{"formula": "Cs3SbS4", "sg": "Pnma", "xc": "r²SCAN+rVV10", "rms displacement at 298 K (Cs, a) [Å]": 0.172, "rms displacement at 298 K (Cs, b) [Å]": 0.198, "rms displacement at 298 K (Cs, c) [Å]": 0.170, "rms displacement at 298 K (Sb, a) [Å]": 0.128, "rms displacement at 298 K (Sb, b) [Å]": 0.148, "rms displacement at 298 K (Sb, c) [Å]": 0.127}
{"formula": "layered double perovskite CdCs4Sb2Cl12", "xc": "r²SCAN+rVV10", "rms displacement at 298 K (Cs, c) [Å]": 0.182, "rms displacement at 298 K (Cs, perpendicular to c) [Å]": 0.185, "rms displacement at 298 K (Cd, c) [Å]": 0.115, "rms displacement at 298 K (Cd, perpendicular to c) [Å]": 0.129, "rms displacement at 298 K (Sb, c) [Å]": 0.124, "rms displacement at 298 K (Sb, perpendicular to c) [Å]": 0.132}
{"formula": "InMnYSe3", "sg": "P2_1/m", "xc": "r²SCAN+rVV10", "rms displacement at 298 K (In, a) [Å]": 0.194, "rms displacement at 298 K (In, b) [Å]": 0.190, "rms displacement at 298 K (In, c) [Å]": 0.168, "rms displacement at 298 K (Se, a) [Å]": 0.124, "rms displacement at 298 K (Se, b) [Å]": 0.111, "rms displacement at 298 K (Se, c) [Å]": 0.132}
{"formula": "zinc selenite", "sg": "Pnma", "xc": "r2SCAN", "rms displacement at 298 K (O, a) [Å]": 0.091, "rms displacement at 298 K (O, b) [Å]": 0.086, "rms displacement at 298 K (O, c) [Å]": 0.086}
{"formula": "Ba4PtO6", "sg": "R-3c", "xc": "r2SCAN", "rms displacement at 298 K (Ba, c) [Å]": 0.088, "rms displacement at 298 K (Ba, perpendicular to c) [Å]": 0.091, "rms displacement at 298 K (Pt, c) [Å]": 0.063, "rms displacement at 298 K (Pt, perpendicular to c) [Å]": 0.066, "rms displacement at 298 K (O, c) [Å]": 0.090, "rms displacement at 298 K (O, perpendicular to c) [Å]": 0.094}
{"formula": "ZrNbO4F", "sg": "P2221", "xc": "r2SCAN", "rms displacement at 298 K (O, a) [Å]": 0.110, "rms displacement at 298 K (O, b) [Å]": 0.085, "rms displacement at 298 K (O, c) [Å]": 0.099, "rms displacement at 298 K (F, a) [Å]": 0.065, "rms displacement at 298 K (F, b) [Å]": 0.129, "rms displacement at 298 K (F, c) [Å]": 0.141}
{"formula": "Na2Cr2TiS6", "sg": "C2/m", "xc": "r2SCAN", "rms displacement at 298 K (Na, a) [Å]": 0.142, "rms displacement at 298 K (Na, b) [Å]": 0.142, "rms displacement at 298 K (Na, c) [Å]": 0.122, "rms displacement at 298 K (Cr, a) [Å]": 0.078, "rms displacement at 298 K (Cr, b) [Å]": 0.082, "rms displacement at 298 K (Cr, c) [Å]": 0.096}
{"formula": "Al7Ag2Ca3", "sg": "R-3m", "xc": "r2SCAN", "rms displacement at 298 K (Ca, c) [Å]": 0.100, "rms displacement at 298 K (Ca, perpendicular to c) [Å]": 0.091, "rms displacement at 298 K (Ag, c) [Å]": 0.082, "rms displacement at 298 K (Ag, perpendicular to c) [Å]": 0.111, "rms displacement at 298 K (Al, c) [Å]": 0.089, "rms displacement at 298 K (Al, perpendicular to c) [Å]": 0.092}
{"formula": "AuRb3Ge4", "sg": "Pmmn", "xc": "r2SCAN", "rms displacement at 298 K (Ge, a) [Å]": 0.163, "rms displacement at 298 K (Ge, b) [Å]": 0.158, "rms displacement at 298 K (Ge, c) [Å]": 0.119}
{"formula": "HfAg2Ba2Se5", "sg": "C2/m", "xc": "r²SCAN+rVV10", "rms displacement at 298 K (Hf, a) [Å]": 0.104, "rms displacement at 298 K (Hf, b) [Å]": 0.099, "rms displacement at 298 K (Hf, c) [Å]": 0.097, "rms displacement at 298 K (Se, a) [Å]": 0.120, "rms displacement at 298 K (Se, b) [Å]": 0.098, "rms displacement at 298 K (Se, c) [Å]": 0.111}
{"formula": "scandium thiophosphate", "sg": "P-1", "xc": "r²SCAN+rVV10", "rms displacement at 298 K (Sc, a) [Å]": 0.096, "rms displacement at 298 K (Sc, b) [Å]": 0.107, "rms displacement at 298 K (Sc, c) [Å]": 0.132, "rms displacement at 298 K (P, a) [Å]": 0.094, "rms displacement at 298 K (P, b) [Å]": 0.100, "rms displacement at 298 K (P, c) [Å]": 0.123}
{"formula": "RhTbSr3O6", "sg": "R-3c", "xc": "r2SCAN", "rms displacement at 298 K (Sr, c) [Å]": 0.074, "rms displacement at 298 K (Sr, perpendicular to c) [Å]": 0.075, "rms displacement at 298 K (Tb, c) [Å]": 0.057, "rms displacement at 298 K (Tb, perpendicular to c) [Å]": 0.065, "rms displacement at 298 K (Rh, c) [Å]": 0.052, "rms displacement at 298 K (Rh, perpendicular to c) [Å]": 0.058}
{"formula": "C4H12Cl2FeO4", "sg": "P2_1/c", "xc": "r²SCAN+rVV10", "rms displacement at 298 K (C, a) [Å]": 0.135, "rms displacement at 298 K (C, b) [Å]": 0.155, "rms displacement at 298 K (C, c) [Å]": 0.158, "rms displacement at 298 K (O, a) [Å]": 0.150, "rms displacement at 298 K (O, b) [Å]": 0.151, "rms displacement at 298 K (O, c) [Å]": 0.145}
{"formula": "PrB3O6", "sg": "C2/c", "xc": "r2SCAN", "rms displacement at 298 K (O, a) [Å]": 0.090, "rms displacement at 298 K (O, b) [Å]": 0.083, "rms displacement at 298 K (O, c) [Å]": 0.100}
{"formula": "Sr6YGa(BO3)6", "sg": "R-3", "xc": "r2SCAN", "rms displacement at 298 K (Sr, c) [Å]": 0.082, "rms displacement at 298 K (Sr, perpendicular to c) [Å]": 0.084, "rms displacement at 298 K (Y, c) [Å]": 0.067, "rms displacement at 298 K (Y, perpendicular to c) [Å]": 0.075, "rms displacement at 298 K (Ga, c) [Å]": 0.066, "rms displacement at 298 K (Ga, perpendicular to c) [Å]": 0.070}
{"formula": "sillimanite (Al2SiO5)", "sg": "Pnma", "xc": "r2SCAN", "rms displacement at 298 K (Al, a) [Å]": 0.065, "rms displacement at 298 K (Al, b) [Å]": 0.054, "rms displacement at 298 K (Al, c) [Å]": 0.062, "rms displacement at 298 K (Si, a) [Å]": 0.061, "rms displacement at 298 K (Si, b) [Å]": 0.052, "rms displacement at 298 K (Si, c) [Å]": 0.059}
{"formula": "Ni3Ag2F8", "sg": "C2/m", "xc": "r²SCAN+U", "rms displacement at 298 K (F, a) [Å]": 0.123, "rms displacement at 298 K (F, b) [Å]": 0.116, "rms displacement at 298 K (F, c) [Å]": 0.119}
{"formula": "MnP-type rhodium monosilicide", "xc": "r2SCAN", "rms displacement at 298 K (Rh, a) [Å]": 0.053, "rms displacement at 298 K (Rh, b) [Å]": 0.075, "rms displacement at 298 K (Rh, c) [Å]": 0.058, "rms displacement at 298 K (Si, a) [Å]": 0.063, "rms displacement at 298 K (Si, b) [Å]": 0.069, "rms displacement at 298 K (Si, c) [Å]": 0.065}
{"formula": "SrFe2S4O12", "sg": "P2/m", "xc": "r²SCAN+U", "rms displacement at 298 K (Sr, a) [Å]": 0.099, "rms displacement at 298 K (Sr, b) [Å]": 0.105, "rms displacement at 298 K (Sr, c) [Å]": 0.098, "rms displacement at 298 K (Fe, a) [Å]": 0.092, "rms displacement at 298 K (Fe, b) [Å]": 0.074, "rms displacement at 298 K (Fe, c) [Å]": 0.098}
{"formula": "MgSrSe2", "sg": "R-3m", "xc": "r²SCAN+rVV10", "rms displacement at 298 K (Sr, c) [Å]": 0.101, "rms displacement at 298 K (Sr, perpendicular to c) [Å]": 0.093, "rms displacement at 298 K (Mg, c) [Å]": 0.111, "rms displacement at 298 K (Mg, perpendicular to c) [Å]": 0.117, "rms displacement at 298 K (Se, c) [Å]": 0.090, "rms displacement at 298 K (Se, perpendicular to c) [Å]": 0.093}
{"formula": "AuNi3Si6", "sg": "R-3m", "xc": "r2SCAN", "rms displacement at 298 K (Ni, c) [Å]": 0.063, "rms displacement at 298 K (Ni, perpendicular to c) [Å]": 0.070, "rms displacement at 298 K (Au, c) [Å]": 0.060, "rms displacement at 298 K (Au, perpendicular to c) [Å]": 0.133, "rms displacement at 298 K (Si, c) [Å]": 0.075, "rms displacement at 298 K (Si, perpendicular to c) [Å]": 0.071}
{"formula": "Cu2Y2O5", "sg": "C2/m", "xc": "r2SCAN", "rms displacement at 298 K (O, a) [Å]": 0.116, "rms displacement at 298 K (O, b) [Å]": 0.089, "rms displacement at 298 K (O, c) [Å]": 0.100}
{"formula": "Ag2Sr2SbP", "sg": "P-6m2", "xc": "r²SCAN+rVV10", "rms displacement at 298 K (Sr, c) [Å]": 0.095, "rms displacement at 298 K (Sr, perpendicular to c) [Å]": 0.108, "rms displacement at 298 K (Ag, c) [Å]": 0.146, "rms displacement at 298 K (Ag, perpendicular to c) [Å]": 0.106, "rms displacement at 298 K (Sb, c) [Å]": 0.136, "rms displacement at 298 K (Sb, perpendicular to c) [Å]": 0.088}
{"formula": "CoLa3O6", "sg": "Cmc2_1", "xc": "r²SCAN+U", "rms displacement at 298 K (O, a) [Å]": 0.098, "rms displacement at 298 K (O, b) [Å]": 0.091, "rms displacement at 298 K (O, c) [Å]": 0.087}
{"formula": "CdK2P2O7", "sg": "C2/c", "xc": "r2SCAN", "rms displacement at 298 K (P, a) [Å]": 0.084, "rms displacement at 298 K (P, b) [Å]": 0.083, "rms displacement at 298 K (P, c) [Å]": 0.085, "rms displacement at 298 K (O, a) [Å]": 0.120, "rms displacement at 298 K (O, b) [Å]": 0.110, "rms displacement at 298 K (O, c) [Å]": 0.117}
{"formula": "TmNbO4", "sg": "C2/c", "xc": "r2SCAN", "rms displacement at 298 K (Tm, a) [Å]": 0.065, "rms displacement at 298 K (Tm, b) [Å]": 0.064, "rms displacement at 298 K (Tm, c) [Å]": 0.066, "rms displacement at 298 K (Nb, a) [Å]": 0.061, "rms displacement at 298 K (Nb, b) [Å]": 0.067, "rms displacement at 298 K (Nb, c) [Å]": 0.057}
{"formula": "NbFeAs", "sg": "Pnma", "xc": "r2SCAN", "rms displacement at 298 K (As, a) [Å]": 0.070, "rms displacement at 298 K (As, b) [Å]": 0.066, "rms displacement at 298 K (As, c) [Å]": 0.078}
{"formula": "Na3AlH2P2O9", "sg": "C2/m", "xc": "r2SCAN", "rms displacement at 298 K (H, a) [Å]": 0.142, "rms displacement at 298 K (H, b) [Å]": 0.168, "rms displacement at 298 K (H, c) [Å]": 0.151, "rms displacement at 298 K (P, a) [Å]": 0.075, "rms displacement at 298 K (P, b) [Å]": 0.076, "rms displacement at 298 K (P, c) [Å]": 0.078}
{"formula": "CuMgP4O12", "sg": "C2/c", "xc": "r2SCAN", "rms displacement at 298 K (Cu, a) [Å]": 0.078, "rms displacement at 298 K (Cu, b) [Å]": 0.081, "rms displacement at 298 K (Cu, c) [Å]": 0.082, "rms displacement at 298 K (Mg, a) [Å]": 0.080, "rms displacement at 298 K (Mg, b) [Å]": 0.078, "rms displacement at 298 K (Mg, c) [Å]": 0.088}
{"formula": "In2Nd2BaO7", "sg": "P4_2/mnm", "xc": "r2SCAN", "rms displacement at 298 K (O, c) [Å]": 0.095, "rms displacement at 298 K (O, perpendicular to c) [Å]": 0.092}
{"formula": "RhBiO3", "sg": "R3c", "xc": "r2SCAN", "rms displacement at 298 K (Bi, c) [Å]": 0.077, "rms displacement at 298 K (Bi, perpendicular to c) [Å]": 0.074, "rms displacement at 298 K (Rh, c) [Å]": 0.061, "rms displacement at 298 K (Rh, perpendicular to c) [Å]": 0.058, "rms displacement at 298 K (O, c) [Å]": 0.084, "rms displacement at 298 K (O, perpendicular to c) [Å]": 0.079}
{"formula": "WAl5", "sg": "P6322", "xc": "r2SCAN", "rms displacement at 298 K (W, c) [Å]": 0.051, "rms displacement at 298 K (W, perpendicular to c) [Å]": 0.052, "rms displacement at 298 K (Al, c) [Å]": 0.070, "rms displacement at 298 K (Al, perpendicular to c) [Å]": 0.074}